Computed values

[HSE06] cubic GaAs, Ag_Ga, most favourable atomic arrangement for each defect charge: ε(-/2-) − E_v = 0.55 eV, pressure derivative of the (-1/-2) level position above the valence-band maximum = 10 meV/GPa, d[E_C − ε(-1/-2)]/dP = 107 meV/GPa [lab value: GaAs (F-43m): defect level above the valence band 0.238 eV (for Ag, acceptor, second of two levels)]
[r²SCAN] CuAu-I ordered InGaAs2, S_As–H_i complex, atomically ordered alloy, global-minimum geometry for each charge state q (remark: the pair may not be bound; not checked against measurements): ε(2+/0) − E_v = 0.07 eV, pressure derivative of the (+2/0) level position above the valence-band maximum = -32 meV/GPa, d[E_C − ε(+2/0)]/dP = 128 meV/GPa